DFT results

We ran r2SCAN on B5P2As2Sb (R3m, No. 160) and found that its wavenumber of the lowest-lying optical phonon at the Brillouin zone centre (negative if imaginary) is 89.41 cm-1.
When ScIn2AlN4 (Cmmm) is calculated with PBEsol, the volume per atom is 11.3 Å^3/atom.
When Be4SeTe3 (P-4m2, No. 115) is calculated with HSE06, the computed energy band gap is 2.60 eV.
When VAu intermetallic (P4/mmm, No. 123) is calculated with r2SCAN, the cell length a is 2.715 Å, the lattice constant c is 4.117 Å, the ρ_calc is 13.57 g/cc, the avg. NN distance r_NN is 2.715 Å and the average distance between V and its 12 nearest neighbours is 2.781 Å.
We ran PBEsol on Hf5Zn intermetallic (P-62m, No. 189) and found that its bulk modulus B is 110 GPa.
We ran PBEsol+DMFT on PdAgO2 (palladium silver oxide) (P2/m, No. 10) and found that its computed energy band gap is 0.23 eV.
We ran LDA on Pb3ZnS4 (lead zinc sulfide) (Amm2, No. 38) (remark: doubtful: the gap is so narrow that the bands may be inverted) and found that its hole conductivity effective mass (directional harmonic mean) is 0.201 m_e.
When CsVOBrCl3 (P1, No. 1) is calculated with HSE06, the volume per atom is 32.0 Å^3/atom.